DFT results

According to WC, intermetallic YPd (Cmcm) has a formation energy of -0.92 eV per atom. In experiments on YPd (phase not stated), the formation enthalpy is -190 kJ/mol (298 K, high temperature calorimetry).

At the HSE06 hybrid DFT level, TiSi5C6 (P3m1) shows a formation energy of -0.25 eV per atom.

According to r2SCAN meta-GGA, Hg4TeSe3 (P-43m) has a formation energy of -0.23 eV per atom.

At the DFT-LDA level, ordered Mo0.75W0.25Te2 (P-6m2) (remark: doubtful: it includes the strain energy of another functional's geometry) shows a formation energy of -0.15 eV per atom.

According to GGA-PBEsol, Y2Se3 (yttrium selenide) (R-3c) has a formation energy of -1.86 eV per atom.

At the GGA-PBEsol level, HfVCS (P-6m2) shows a formation energy of -1.10 eV per atom.

According to PBEsol+D3, LiSr2NS (P4/mmm) has a formation energy of -1.49 eV per atom.

At the MS-B86bl level, Hf3TaSe6Te2 (P2/m) (remark: doubtful: it includes the strain energy of another functional's geometry) shows a formation energy of -1.03 eV per atom.

At the r2SCAN meta-GGA level, intermetallic Ag5In (P-6m2) shows a formation energy of 0.03 eV per atom.

According to r2SCAN meta-GGA, intermetallic LaTiPd2 (P4/mmm) has a formation energy of -0.59 eV per atom.

According to r2SCAN+SOC, ordered CdSiP0.5SbAs0.5 (C2) has a formation energy of -0.08 eV per atom.

At the HSE06 hybrid DFT level, InSbO4 (I-4) shows a formation energy of -1.25 eV per atom.

At the GGA-PBEsol level, NbPtSi (niobium platinum silicide) (P6_3mc) shows a formation energy of -0.68 eV per atom.

According to SOGGA, Al2B3P4As (R3m) has a formation energy of -0.14 eV per atom.

According to optB88-vdW, HfMoC (hafnium molybdenum carbide) (Fmmm) has a formation energy of -0.08 eV per atom.

According to GGA-PBEsol, ordered Cd0.75Zn0.25S0.5Te0.5 (R3m) has a formation energy of -0.49 eV per atom.